First-principles data

r2SCAN, harmonic run on calcium pyrotantalate [Fd-3m, #227], element: Ca finished: one-dimensional root-mean-square displacement of calcium at 298 K from r2SCAN = 0.100 Å
r2SCAN, harmonic run on Ca2TiSnSi2O10 [P-1], element: Ca finished: one-dimensional root-mean-square displacement of calcium at 298 K from r2SCAN = 0.117 Å